Computed values

According to HSE06, Lu6TeSSe in Cm has a calculated band gap of 0.00 eV.
According to WC, FePt₆Ni in P4/mmm (under biaxial strain of +2% in the (001) plane, other dimensions fixed) has a calculated band gap of 0.00 eV.
At the HSEsol level, Mg3PdAu5Zn3 in Imm2 (+0.5% uniaxial strain along [100]) shows a calculated band gap of 0.00 eV.
According to WC, WCo₃ in P6̄m2 has a calculated band gap of 0.00 eV.
According to HSE06, ScCd3AlO6 in R3m has a calculated band gap of 2.00 eV.
According to optPBE-vdW, CuIrCl₆ in C2/m has a calculated band gap of 0.00 eV.
At the HSE06 level, UCuAs₂ in P4/nmm (under biaxial strain of +1.5% in the (001) plane, other dimensions fixed) shows a calculated band gap of 0.00 eV.
According to optB88-vdW, magnesium methanide (Mg₂C) in Fm3̄m (biaxial ε_∥ = -1.5%, (001) plane) has a calculated band gap of 0.80 eV.
At the WC level, SrSnO3 in Imma shows a calculated band gap of 1.57 eV. When SrSnO3 (orthorhombic, Pnma) is measured, the optical gap is 3.88 eV (powder, UV-Vis reflectance).
According to PBEsol+DMFT, Ti₃Ru in Fm3̄m (under an applied pressure of 10 GPa) has a calculated band gap of 0.00 eV.
According to PBEsol, Re₃Si in Fm3̄m has a calculated band gap of 0.00 eV.
At the HSE06 level, Y₂C₃N₆ in R3̄c (biaxial ε_∥ = +2.4%, (0001) plane) shows a calculated band gap of 5.24 eV.